Computed values

Q: What does PBEsol ΔSCF on r2SCAN+rVV10 geometries give for a C atom (in a molecule with no bond to the surface; bonded to 2 H, N and C; one of 2 alike) of intact adsorbed ethylenediamine on α-cristobalite SiO2(101) with 4.9 single silanols per nm² (coverage 0.61 per nm²) (remark: not checked against measurements)?
A: The core-level C 1s binding-energy shift (relative to C bonded to 2 H, N and C in gaseous ethylenediamine) is 0.51 eV.

Task: estimate the HSE06 ΔSCF on r2SCAN+rVV10 geometries result for a C atom (in a molecule with no bond to the surface; bonded to 3 H and N; one of 4 alike) of intact adsorbed Hf(NEtMe)4 on β-Si3N4(0001) with 6.0 NH2 and 6.0 NH per nm² (coverage 0.67 per nm²) (remark: not checked against measurements).
Answer: C 1s CLS referenced to C bonded to 3 H and N in free Hf(NMeEt)4, average of 4 like atoms -1.16 eV

Task: estimate the PBEsol ΔSCF on r2SCAN+rVV10 geometries result for a C atom (in C4H11HfN2; bonded to 2 H, N and Hf) of the adsorbed product of the step O-Hf(NMe2)3* → O-Hf(NMe2)(NMeCH2)* + HNMe2 (earlier: Hf(NMe2)4 binds at O-H and loses NMe2 as HNMe2) on hydroxylated m-HfO2(-111) with terminal and bridging OH coverages of 2.3 and 2.3 nm⁻² (surface coverage 0.76 nm⁻²) (remark: not checked against measurements; the product may have lower forms).
Answer: core-level C 1s binding-energy shift relative to C bonded to 3 H and N in gaseous Hf(NMe2)4, a mean over 8 such atoms -2.22 eV

Task: estimate the r2SCAN ΔSCF on HSE06 geometries result for a C atom (bonded to 1 H at 1.09 Å and 3 Si at 1.84 to 1.95 Å; bonded to the added H; 0.8 Å into the 4H-SiC from the interface at the C face (000-1) of 4H-SiC) at interstitial H (charge -1; 0.2 Å into the amorphous SiO2 from the interface at the C face (000-1) of 4H-SiC) in a stack of nitrided SiO2 layer on the basal faces of 4H-SiC (remark: atoms' shifts narrowly missed their lab check; one small model of the interface; atoms move off their sites).
Answer: C 1s chemical shift relative to the same atom in the absence of the defect -2.46 eV

Task: estimate the PBEsol ΔSCF on r2SCAN+rVV10 geometries result for a C atom (bonded to H and 2 C; one of 3 alike) of intact adsorbed pyridine on p(2×2)-O/Ir(111) (0.25 ML, fcc hollow) (surface coverage 0.98 nm⁻²) (remark: not checked against measurements; at best metastable, as a reacted form is lower).
Answer: core-level C 1s binding-energy shift (relative to C bonded to H and 2 C in gaseous pyridine, a mean over 3 such atoms, after adding the adsorbate-free surface's work function) -0.48 eV

Task: estimate the PBEsol ΔSCF on r2SCAN+rVV10 geometries result for a C atom (in C6H16NSi; bonded to 3 H and C; C-C 1.54 Å; one of 3 alike) of reacted SiH3(NiPr2) (split into C6H16NSi (on Al and N) and H (on Al)) on bare AlN(10-10) (coverage 1.08 per nm²) (remark: not checked against measurements; other products may be lower).
Answer: C 1s CLS vs. the C site with 3 H and one C as bonded neighbors in gas-phase SiH3(NiPr2) -0.02 eV

Task: estimate the PBEsol ΔSCF on r2SCAN+rVV10 geometries result for a C atom (bonded to 3 H and C) of intact adsorbed EtSH on clean silicon (111) surface with its 2×2 adatom–rest-atom reconstruction (surface coverage 0.65 nm⁻²) (remark: not checked against measurements; the real surface's full reconstruction is left out; at best metastable, as a reacted form is lower).
Answer: C 1s CLS (reference: C bonded to 3 H and C in gas-phase C2H5SH) -0.48 eV

Task: estimate the PBEsol ΔSCF on r2SCAN+rVV10 geometries result for a C atom (bonded to H and 2 C, and to 2 Mo of the surface; one of 2 alike) of intact adsorbed (benzene)(1,3-cyclohexadiene)ruthenium on bare (110)-oriented molybdenum surface (surface coverage 0.89 nm⁻²) (remark: not checked against measurements; partly dissociated, with a bond stretched by over 18%).
Answer: core-level C 1s binding-energy shift (relative to C bonded to H, 2 C and Ru in gaseous Ru(C6H6)(chd), a weighted mean over 7 such atoms, after adding the adsorbate-free surface's work function) -0.66 eV

Q: What does PBEsol ΔSCF on r2SCAN geometries give for the hydrogen-beryllium pair (H_i–Be_Si) in 4H-SiC (4H polytype, charge -1, on the Si site with 4 C at 1.89 to 1.90 Å, atom: C with 1 Be at 1.79 Å and 3 Si at 1.85 Å, 1.8 Å from the defect) (remark: such values missed their lab check)?
A: The C 1s binding energy shift with respect to the corresponding site in the pristine bulk is -1.09 eV and the C 1s core-level binding energy shift relative to the average over C sites in the perfect crystal is -1.06 eV.

Task: estimate the PBEsol ΔSCF on r2SCAN+rVV10 geometries result for a C atom (bonded to 3 H and C; 5.2 Å above the adsorbate-free surface's top heavy atom; one of 3 alike) of intact adsorbed Hf(NEtMe)4 on am-Al2O3 with a surface OH concentration of 7.2 per nm² (surface coverage 0.45 nm⁻²) (remark: not checked against measurements; one small patch, and a learned potential made the glass; the surface is metastable, as it has a lower form; at best metastable, as a reacted form is lower).
Answer: C 1s binding energy shift relative to C bonded to 3 H and one C in gas-phase Hf(NEtMe)4 0.01 eV

Q: What does PBEsol ΔSCF on r2SCAN+rVV10 geometries give for a C atom (bonded to H, 2 C and Mo, and to Ru of the surface; C-C 1.43 Å, C-Mo 2.38 Å, C-surface Ru 2.49 Å) of intact adsorbed Mo(C6H6)2 on bare (0001)-oriented ruthenium surface (surface coverage 0.99 nm⁻²) (remark: not checked against measurements; partly dissociated, with a bond stretched by over 18%; at best metastable, as a reacted form is lower)?
A: The core-level C 1s binding-energy shift (relative to C bonded to H, 2 C and Mo in gaseous Mo(C6H6)2, after adding the adsorbate-free surface's work function) is -0.22 eV.